crystal	space group	theory	result
ScRu₂B₃ (scandium ruthenium boride)	Cmcm	GGA-PBE	shear modulus 147 GPa; Young's modulus 368 GPa
Li₂MgCl₄ (lithium magnesium chloride)	I4̄2m	r2SCAN+rVV10	magnetic moment 0.00 μB/atom
UIrSn intermetallic	P6̄2m	GGA-PBE	formation energy -0.44 eV/atom
Zr₃Co₄Sn₃ intermetallic	Imm2	r²SCAN	density 8.16 g/cm³; energy above competing phases 14 meV/atom; cohesive energy 5.00 eV/atom; states at Fermi level 0.56 per eV per atom
BaSc₂OF₆	P4/mbm	HSE	theoretical least direct gap 5.82 eV
KRh₃Pb₂ intermetallic	P6/mmm	r²SCAN	magnetic moment 0.00 μB/atom
CaFeO₄ (calcium ferrate(VI))	I4₁/amd	r2SCAN+U	density 3.27 g/cm³; energy above competing phases 224 meV/atom
NaAu2Si2	I4/mmm	r²SCAN	theoretical band gap 0.00 eV
HfTiS₂ (hafnium titanium sulfide)	P6̄m2	r²SCAN	density 7.52 g/cm³; energy above competing phases 4 meV/atom; cohesive energy 5.90 eV/atom; states at Fermi level 0.10 per eV per atom
ZrNbV₄ intermetallic	F4̄3m	GGA-PBE	density 6.77 g/cm³; energy above competing phases 38 meV/atom; cohesive energy 5.78 eV/atom; states at Fermi level 2.06 per eV per atom
Na3As-type rubidium antimonide	-	HSE	volume 49.6 Å³/atom
KOs₂P₂ (potassium osmium phosphide)	I4/mmm	r2SCAN+rVV10	volume 19.8 Å³/atom
Ba₂SbI	Fm3̄m	HSE	theoretical least direct gap 1.50 eV
CoAuSe2Br4	C2/c	HSE	theoretical band gap 1.61 eV
Ba2YSc3O8	P4/mmm	GGA-PBE	density 5.11 g/cm³; energy above competing phases 5 meV/atom; cohesive energy 6.53 eV/atom
InAl₄As₅ (indium aluminum arsenide)	P2₁	r²SCAN	formation energy -0.57 eV/atom